ZnPt₃O₆ (Cmmm, orthorhombic) was studied in r2SCAN, where its bulk modulus equals 221 GPa.